Cu2Al2Se3S (#5), copper self-interstitial (Cu_i)
functional: r2SCAN, against HSE06's band edges
donor level below the CBM: 0.45 eV
acceptor transition level relative to the valence band maximum: 2.01 eV
deepest defect transition level, from the nearer of the VBM and CBM: 0.45 eV

ZnIn2SnSb4 (I-42m), interstitial Li
functional: a hydrogen-like model (on r2SCAN's band mass)
remark: a hydrogen-like estimate
donor level below the CBM: 0.00 eV
deepest defect transition level, from the nearer of the VBM and CBM: 0.00 eV